Formula; Symmetry; Theory; Result
trigonal VMoSeS3; P3m1; r2SCAN+rVV10; "density 4.81 g/cm³; energy relative to competing phases 25 meV/atom; cohesive energy per atom 4.78 eV/atom"
rhombohedral RbBiO2; R-3m; r²SCAN; "density 7.28 g/cm³; energy relative to competing phases 138 meV/atom; cohesive energy per atom 3.48 eV/atom"
trigonal Cr3SeCl7; P3m1; r2SCAN+rVV10; "density 3.31 g/cm³; energy relative to competing phases 10 meV/atom; cohesive energy per atom 3.57 eV/atom"
trigonal Si2B11O10S7; P-3; r²SCAN; "density 2.25 g/cm³; energy relative to competing phases 27 meV/atom; cohesive energy per atom 5.87 eV/atom"
rhombohedral MgBeN; R-3m; r2SCAN+rVV10; "density 2.71 g/cm³; energy relative to competing phases 122 meV/atom; cohesive energy per atom 4.43 eV/atom; D(EF) 0.05 per eV per atom"
Hf2SeS3; P-3m1; rev-vdW-DF2; "density 6.44 g/cm³; energy relative to competing phases 2 meV/atom"
Rb2Ni3Se4; Fmmm; r2SCAN+rVV10; "density 5.10 g/cm³; energy relative to competing phases -47 meV/atom; cohesive energy per atom 3.77 eV/atom"
monoclinic BeMnAlO4; P2_1; r2SCAN+U; "density 4.18 g/cm³; energy relative to competing phases 35 meV/atom"
orthorhombic Li4Fe3MoO8; C222; r2SCAN+U; "density 4.71 g/cm³; energy relative to competing phases 17 meV/atom"
Ag4PbCu2O8; I4/mmm; r²SCAN; "density 6.48 g/cm³; cohesive energy per atom 3.45 eV/atom; D(EF) 0.296 per eV per atom"
monoclinic Cs2Pa(O2)F5; C2/c; r2SCAN+rVV10; "density 5.63 g/cm³; energy relative to competing phases 56 meV/atom; cohesive energy per atom 5.11 eV/atom"
tetragonal Th2AlH4; I4/mcm; r²SCAN; "density 8.66 g/cm³; energy relative to competing phases 39 meV/atom; D(EF) 0.21 per eV per atom"
Na2Li2SnO4; Cmcm; r²SCAN; "density 3.57 g/cm³; energy relative to competing phases 109 meV/atom; cohesive energy per atom 4.05 eV/atom"
rhombohedral CsH3F4; R3c; r²SCAN; "density 2.97 g/cm³; energy relative to competing phases -8 meV/atom; cohesive energy per atom 3.48 eV/atom"
EuAl3; Pm-3m; r²SCAN; "density 4.79 g/cm³; energy relative to competing phases 109 meV/atom; cohesive energy per atom 3.49 eV/atom; D(EF) 0.49 per eV per atom"
trigonal Ba3MnRu2O9; P-3m1; r2SCAN+U; "density 6.77 g/cm³; energy relative to competing phases -24 meV/atom"